Simulation summary

At the HSE06 on r2SCAN geometries level, a Ga atom (bonded to 5 O; to 4 O without the defect; 2.37 Å from the defect) at interstitial H (charge -1; as a hydroxyl; nearest metals Ga at 2.4 Å, Ga at 2.7 Å, In at 2.7 Å, Ga at 2.8 Å and In at 3.2 Å) in a-InGaO (In:Ga = 1:5) (remark: such values missed their lab check; a learned potential made the glass; it may ionize in a larger cell; metals trap two of the electrons, and in HSE06 such forms are almost never as stable as charge +1; the sign means little, as η is near 1) shows a NQCC C_Q for Ga-71 of 17.2 MHz.

At the LAK on r2SCAN geometries level, Sb-substituted GaN (P63mc, N-site dopant fraction 1.39%, dopant density 6.1×10²⁰ cm⁻³) (neutral dopants in a periodic supercell, undoped r2SCAN lattice parameters, without SOC) (remark: not checked against measurements) shows a host-band free-carrier count per dopant of 0.00.

According to r2SCAN on r2SCAN+rVV10 geometries, a Si atom (bonded to 2 H and 2 N) of intact adsorbed SiH2(NEt2)2 on SiO2 (amorphous, dried, strained and exposed Si, free OH: 1.4/nm²) (adsorbate coverage of 0.69 per nm²) (remark: one small patch, and a learned potential made the glass; the surface is metastable, as it has a lower form; at best metastable, as a reacted form is lower) has an initial-state Bader charge of Si (no core hole) of 2.83 e, a Q_Bader of Si (final state, incl. core-hole charge) of 2.36 e and a gain in QTAIM electron population of the adsorbate due to the core hole (exaggerates the charge transfer) of 0.12.

According to PBEsol on HSE06 geometries, Be on Ga's site next to C on O's site in beta-Ga2O3 (space group C2/m) (charge 0, spin 1/2, on the Ga site with 4 O at a mean 1.84 Å and the O site with 3 Ga at a mean 1.87 Å, about C1 symmetry, nucleus: Ga with 4 O at 1.81 to 2.01 Å, 2.83 Å from the atom with the most spin) (remark: this charge is never the stable one; the isotropic part lacks core polarization) has an isotropic hf interaction constant a of ⁶⁹Ga of 118 MHz and a Ga-69 dipolar hyperfine constant A_dip (A∥ = A_iso + 2A_dip) of 7.54 MHz.

At the HSE06 level, interstitial Si near the interface of Si4O5N2 on Si(001) (0.3 Å into the amorphous Si4O5N2 from interface 1, bonded to 1 N + 3 Si at charge +2, bonded to 1 O + 2 Si at charge -2) (remark: one site in one model; one charge is only metastable; includes a wider rearrangement of the stack; the defect moves or rebonds away from this site; not converged with the cell's size; this method missed its lab check; includes rebonding) shows a vertical CTL (+1 → 0) referenced to the Si VBM of 1.07 eV, a relaxation energy after the vertical transition from charge +1 to 0 of 2.22 eV and an offset ΔQ of the potential energy minima in the configuration coordinate diagram, +1/0 of 24.5 amu^½ Å.

According to r2SCAN-D4/SMD//B3LYP-D4, the aqueous cleavage of the Si-O bond of Si(OH)3-OB(OH)3⁻ (a cluster model of borosilicate glass) by HF2⁻ with NH4⁺ (3 further explicit waters, etchant at 1 mol/L, its parts already together, associative path) (remark: this method missed its lab check; the change with temperature is unreliable) has a log₁₀(k_TST/s⁻¹) per bond (80 °C, [preassociated etchant] = 1 M) of 5.8.

At the PBEsol on HSE06 geometries level, B on Si's site next to Ti on Si's site in β-Si3N4 (space group P63/m) (charge 0, spin 1/2, about Cs symmetry, nucleus: N with 1 B at 1.63 Å, 1 Si at 1.78 Å and 1 Ti at 1.96 Å, with the most spin) shows an isotropic ¹⁴N hfcc of 13.7 MHz, a nitrogen-14 anisotropic hyperfine parameter (A∥ − a)/2 of 23.6 MHz, a CQ(¹⁴N) of 2.48 MHz and a Voronoi spin population of the atom of 0.489 electrons.

According to PBEsol, the band of the antisymmetric Si-F stretch of F bonded to Si (the lower in wavenumber of 2 such; one mode per cell) at the reacting site before the step F* + SiF3* → SiF4 (earlier: SiF4 dissociates at its bond to F) on bare Ir(111) (1.0 nm² cell) (remark: not checked against measurements) has an integrated IR absorption intensity per cell, polarised along the surface normal of 9.7 km/mol.

According to transition-state theory with Eckart tunneling on ωB97M-V//ωB97X-D3(BJ), the gas-phase ligand exchange Sn(N(CH3)2)4 + Zn(C2H5)2 → Sn(N(CH3)2)3(C2H5) + Zn(N(CH3)2)(C2H5) (remark: not checked against measurements; overstated, as the saddle lies below the reactants) has a common logarithm of the limiting high-pressure reaction probability per collision at 100 °C of -6.0, a common logarithm of the limiting high-pressure reaction probability per collision at 200 °C of -6.3, a common logarithm of the limiting high-pressure reaction probability per collision at 300 °C of -6.3 and a common logarithm of the limiting high-pressure reaction probability per collision at 400 °C of -6.4.

At the RPBE on r2SCAN geometries level, Os_Al in AlNi (space group Pm-3m, #221) (chemical-potential range limited by precipitation of the pure elements or by vacancies forming spontaneously, without other compounds as competing phases) (remark: not checked against measurements) shows a solution energy of Os under Ni-rich conditions, relative to bulk Os of 1.18 eV and a solution energy of Os under Al-rich conditions, relative to bulk Os of 2.22 eV.

At the rev-vdW-DF2 level, bond scission in Co(CO)4* to give Co(CO)3* and CO* on the CoAl(110) slab terminated by Al and Co and precovered with cobalt at 17.6 atoms/nm² (cell cross-section 0.91 nm^2) (remark: this method missed its lab check on clean surfaces' barriers; an adsorbed state may be short-lived; it may split as it lands) shows an activation energy from the adsorbed reactant of 0.36 eV.

At the PBEsol ΔSCF on r2SCAN+rVV10 geometries level, a Ru atom (in O4Ru; bonded to 4 O, and to N of the surface) of reacted RuO4 (split into O3Ru (on Ga and N) and O (on Ga)) on pristine GaN (10-10) facet (adsorbate coverage of 1.01 per nm²) (remark: not checked against measurements; other products may be lower; less sure, as electrons probably drifted into a level that the hole pulls down; less sure for a transition metal in a compound) shows a Ru 3d5/2 core-level shift with respect to Ru bound to 4 O atoms in gaseous RuO4 of -6.34 eV.